First-principles data

At the LC-ωPBE-D3(BJ)/SMD//B3LYP-D4 level, the aqueous-phase reaction of F⁻ with Si(SiH3)2(OH)-SiH3 (Si cluster model) that breaks the Si-Si bond (6 further explicit waters, etchant at 1 mol/L, associative path) (remark: this method missed its lab check; the change with temperature is unreliable; rough, as its top isn't a saddle) shows a log₁₀(k_TST/s⁻¹) per bond (80 °C, [etchant] = 1 M) of -0.8.
According to r2SCAN-D4/SMD//B3LYP-D4, the aqueous cleavage of the Si-N bond of SiF-NH at a corner of the cage Si4(NH)6, whose other corners bear H (a cluster model of silicon nitride) by HF (3 further explicit waters, etchant at 1 mol/L, associative path) (remark: this method missed its lab check; the change with temperature is unreliable; ωB97M-V's Si-N barriers are far below those from measured etch rates) has a log₁₀(k_TST/s⁻¹) per bond (80 °C, [etchant] = 1 M) of 7.0.
At the r2SCAN-D4/SMD//B3LYP-D4 level, the aqueous-phase hydrolysis of the In-O linkage by water in the In(OH)2(H2O)-OIn(OH)2(H2O) cluster representing In2O3 (3 further explicit waters, in pure water, hydrolysis) (remark: this method missed its lab check; the change with temperature is unreliable; the metal has fewer neighbors than in many solids, so may react far more easily than its film; the metal may hold too few waters; ωB97M-V's barriers on metals are below measured ones; forms with a further bridge, which can be much lower, were left out) shows a log₁₀(k_TST/s⁻¹) per bond (pure H₂O, 80 °C) of 7.1 and a log₁₀(k_TST/s⁻¹) per bond (pure H₂O, 160 °C) of 8.1.
At the LC-ωPBE-D3(BJ)/SMD//B3LYP-D4 level, OH⁻-induced splitting of the B–O bond in the borosilicate glass model B(OH)2-OSi(OH)3 under aqueous conditions (3 further explicit waters, etchant at 1 mol/L, associative path) (remark: this method missed its lab check; the change with temperature is unreliable) shows a log₁₀(k_TST/s⁻¹) per bond (80 °C, [etchant] = 1 M) of 5.5.
According to PBE0-D3(BJ)/SMD//B3LYP-D4, the aqueous cleavage of the Si-O bond of Si(OH)2F-OSi(OH)3 (a cluster model of SiO2) by HF2⁻ (3 further explicit waters, etchant at 1 mol/L, associative path) (remark: this method missed its lab check; the change with temperature is unreliable) has a log₁₀(k_TST/s⁻¹) per bond (80 °C, [etchant] = 1 M) of 5.6.
According to r2SCAN-D4/SMD//B3LYP-D4, hydrolytic cleavage of the silicon–nitrogen bond of the SiCN model compound Si(CH3)(OH)2-NHSiH3 facilitated by aqueous H3PO4 (3 further explicit waters, etchant at 1 mol/L, associative path) (remark: this method missed its lab check; the change with temperature is unreliable; ωB97M-V's Si-N barriers are far below those from measured etch rates) has a log₁₀(k_TST/s⁻¹) per bond (80 °C, [etchant] = 1 M) of 5.1 and a log₁₀(k_TST/s⁻¹) per bond (160 °C, [etchant] = 1 M) of 4.4.
According to r2SCAN-D4/SMD//B3LYP-D4, the aqueous cleavage of the Ge-S bond of Ge(OH)3-SGeH3 (a cluster model of sulfur-passivated germanium) by F⁻ (3 further explicit waters, etchant at 1 mol/L, associative path) (remark: this method missed its lab check; the change with temperature is unreliable) has a log₁₀(k_TST/s⁻¹) per bond (80 °C, [etchant] = 1 M) of 5.5.
At the LC-ωPBE-D3(BJ)/SMD//B3LYP-D4 level, the aqueous oxidation of the Si-Si bond of Si(OSiH3)2(SiH3)-SiH3 (a cluster model of silicon under its native oxide) by H2O2 (3 further explicit waters, etchant at 1 mol/L, multistep oxidation) (remark: this method missed its lab check; the change with temperature is unreliable) shows a log₁₀(k_TST/s⁻¹) per bond (80 °C, [etchant] = 1 M) of -6.5.
According to PBE0-D3(BJ)/SMD//B3LYP-D4, Si–O bond cleavage in SiF3-OPO(OH)2 (a cluster model of phosphosilicate glass) by HF in aqueous solution (3 further explicit waters, etchant at 1 mol/L, associative path) (remark: this method missed its lab check; the change with temperature is unreliable) has a log₁₀(k_TST/s⁻¹) per bond (80 °C, [etchant] = 1 M) of 7.1.
According to DLPNO-CCSD(T)/CBS//B3LYP-D4 plus ωB97M-V/SMD solvation, the aqueous cleavage of the B-O bond of [B(OH)F2-OSiH3]⁻ (a cluster model of borosilicate glass) by HF with H3O⁺ (3 further explicit waters, etchant at 1 mol/L, its parts already together, dissociative path) (remark: this method missed its lab check; the change with temperature is unreliable) has a base-10 logarithm of the per-bond Eyring rate in s⁻¹ at 80 °C and a pre-associated etchant concentration of 1 mol L⁻¹ of 6.5.
According to r2SCAN-D4/SMD//B3LYP-D4, OH⁻-induced Si–Si bond breaking in SiH(OSiH3)2–SiH3 in water (cluster model for native silicon oxide) (3 further explicit waters, etchant at 1 mol/L, associative path) (remark: this method missed its lab check; the change with temperature is unreliable; rough, as its top isn't a saddle) has a log₁₀(k_TST/s⁻¹) per bond (80 °C, [etchant] = 1 M) of 5.4.
According to LC-ωPBE-D3(BJ)/SMD//B3LYP-D4, the aqueous oxidation of the Si-Si bond of SiH2(OH)-Si(GeH3)3 (a cluster model of SiGe) by peracetic acid (3 further explicit waters, etchant at 1 mol/L, multistep oxidation) (remark: this method missed its lab check; the change with temperature is unreliable) has a log₁₀(k_TST/s⁻¹) per bond (80 °C, [etchant] = 1 M) of -3.2.
According to DLPNO-CCSD(T)/CBS//B3LYP-D4 plus ωB97M-V/SMD solvation, the reaction of aqueous OH⁻ with Si(SiH3)3-Cl (a cluster model of Si after halogen etching) that breaks the Si-Cl bond (3 further explicit waters, etchant at 1 mol/L, direct path with no adduct) (remark: this method missed its lab check; the change with temperature is unreliable; rough, as its top isn't a saddle) has a log₁₀(k_TST/s⁻¹) per bond (80 °C, [etchant] = 1 M) of 4.1.
At the PBE0-D3(BJ)/SMD//B3LYP-D4 level, the aqueous cleavage of the Sn-N bond of Sn(OH)3-NHSn(OH)3 (a cluster model of the oxidised surface of a nitride of Sn) by H3PO4 (3 further explicit waters, etchant at 1 mol/L, a path on which the metal first binds the new group) (remark: this method missed its lab check; the change with temperature is unreliable; rough, as its top isn't a saddle; the metal has fewer neighbors than in many solids, so may react far more easily than its film; the metal may hold too few waters; ωB97M-V's barriers on metals are below measured ones; forms with a further bridge, which can be much lower, were left out) shows a log₁₀(k_TST/s⁻¹) per bond (80 °C, [etchant] = 1 M) of 3.8 and a log₁₀(k_TST/s⁻¹) per bond (160 °C, [etchant] = 1 M) of 5.6.
According to PBE0-D3(BJ)/SMD//B3LYP-D4, Si–N bond cleavage in the silicon nitride cluster model Si(OH)3-NH2 by HF with HCl in aqueous solution (3 further explicit waters, etchant at 1 mol/L, its parts already together, associative path) (remark: this method missed its lab check; the change with temperature is unreliable; ωB97M-V's Si-N barriers are far below those from measured etch rates) has a base-10 logarithm of the per-bond Eyring rate in s⁻¹ at 80 °C and a pre-associated etchant concentration of 1 mol L⁻¹ of 9.8.
According to ωB97M-V/C-PCM//B3LYP-D4, NH4⁺-assisted Ga–O cleavage by aqueous HF2⁻ in the Ga(OH)2(H2O)-OGa(OH)2(H2O) model of Ga2O3 (3 further explicit waters, etchant at 1 mol/L, its parts already together, a path on which the metal first binds the new group) (remark: this method missed its lab check; the change with temperature is unreliable; the metal has fewer neighbors than in many solids, so may react far more easily than its film; the metal may hold too few waters; ωB97M-V's barriers on metals are below measured ones; forms with a further bridge, which can be much lower, were left out) has a base-10 logarithm of the per-bond Eyring rate in s⁻¹ at 80 °C and a pre-associated etchant concentration of 1 mol L⁻¹ of 8.6.
According to r2SCAN-D4/SMD//B3LYP-D4, the aqueous cleavage of the Si-O bond of Si(OH)2-O in the ring Si(OH)2O(Si(OH)2O)3 (a cluster model of SiO2) by acid hydrolysis with H3O⁺ (3 further explicit waters, etchant at 1 mol/L, associative path) (remark: this method missed its lab check; the change with temperature is unreliable; probably too high, as the hydronium must stay beside the bond) has a log₁₀(k_TST/s⁻¹) per bond (80 °C, [etchant] = 1 M) of -0.9 and a log₁₀(k_TST/s⁻¹) per bond (160 °C, [etchant] = 1 M) of -0.4.
At the r2SCAN-D4/SMD//B3LYP-D4 level, the aqueous cleavage of the Ge-N bond of Ge(OH)3-NHGeH3 (a cluster model of germanium oxynitride) by OH⁻ (3 further explicit waters, etchant at 1 mol/L, associative path) (remark: this method missed its lab check; the change with temperature is unreliable) shows a log₁₀(k_TST/s⁻¹) per bond (80 °C, [etchant] = 1 M) of 7.8.
According to LC-ωPBE-D3(BJ)/SMD//B3LYP-D4, aqueous-phase scission of the titanium–oxygen bond in Ti(OH)3-OTi(OH)3 (a molecular model for TiO2) by the HF2⁻ ion (3 further explicit waters, etchant at 1 mol/L, a path on which the metal first binds the new group) (remark: this method missed its lab check; the change with temperature is unreliable; the metal has fewer neighbors than in many solids, so may react far more easily than its film; the metal may hold too few waters; ωB97M-V's barriers on metals are below measured ones; forms with a further bridge, which can be much lower, were left out) has a log₁₀(k_TST/s⁻¹) per bond (80 °C, [etchant] = 1 M) of 6.0.
At the r2SCAN-D4/SMD//B3LYP-D4 level, Si–Si bond oxidation in SiH2F-SiH3 (Si cluster model) by aqueous HO2⁻ (3 further explicit waters, etchant at 1 mol/L, multistep oxidation) (remark: this method missed its lab check; the change with temperature is unreliable) shows a log₁₀(k_TST/s⁻¹) per bond (80 °C, [etchant] = 1 M) of 9.0.
According to ωB97M-V/C-PCM//B3LYP-D4, the splitting of the Ge-H bond of the SiGe model compound Ge(SiH3)F2-H by the F⁻ anion in water (3 further explicit waters, etchant at 1 mol/L, associative path) (remark: this method missed its lab check; the change with temperature is unreliable; ωB97M-V's barriers for Ge and SiGe are far above those from measured etch rates) has a log₁₀(k_TST/s⁻¹) per bond (80 °C, [etchant] = 1 M) of -8.2.
According to LC-ωPBE-D3(BJ)/SMD//B3LYP-D4, the attack of H3PO4(aq) that breaks the Si–N bond of Si(NH2)2F-NHSiH3 (a cluster representing silicon nitride) (no further explicit waters, etchant at 1 mol/L, associative path) (remark: this method missed its lab check; the change with temperature is unreliable; probably overstates the barrier, as another protonated group would leave first; ωB97M-V's Si-N barriers are far below those from measured etch rates) has a log₁₀(k_TST/s⁻¹) per bond (80 °C, [etchant] = 1 M) of 4.4 and a log₁₀(k_TST/s⁻¹) per bond (160 °C, [etchant] = 1 M) of 6.1.
At the PBE0-D3(BJ)/SMD//B3LYP-D4 level, the wet-etch step in which aqueous H2O2 breaks the Ge-O bond of the GeO2 cluster model Ge(OH)2F-OGe(OH)3 while keeping its own O-O bond (3 further explicit waters, etchant at 1 mol/L, associative path) (remark: this method missed its lab check; the change with temperature is unreliable) shows a log₁₀(k_TST/s⁻¹) per bond (80 °C, [etchant] = 1 M) of 5.1.
According to PBE0-D3(BJ)/SMD//B3LYP-D4, the rupture of the Zr–N bond of ZrF3-NHZr(OH)3 (a molecular model of the oxidised surface of zirconium nitride) by the OH⁻ anion in water (3 further explicit waters, etchant at 1 mol/L, hydrolysis) (remark: this method missed its lab check; the change with temperature is unreliable; the metal has fewer neighbors than in many solids, so may react far more easily than its film; the metal may hold too few waters; ωB97M-V's barriers on metals are below measured ones; forms with a further bridge, which can be much lower, were left out) has a log₁₀(k_TST/s⁻¹) per bond (80 °C, [etchant] = 1 M) of 7.2.